Simulation summary

## reaction Hf(SiH₃)Cl₃(g) + e⁻ → Hf(SiH₃)Cl₂⁻(g) + Cl(g)
ωB97M-V//ωB97X-D3(BJ) results
remark: not checked against measurements; a ground state's spin is unsure
reaction threshold energy from thermochemistry at 0 K: 4.10 eV

## gas-phase DI channel e⁻ + TiHF₂ → 2e⁻ + TiHF⁺ + F
CCSD(T)//ωB97X-D3(BJ) results
remark: not checked against measurements
reaction threshold energy from thermochemistry at 0 K: 14.16 eV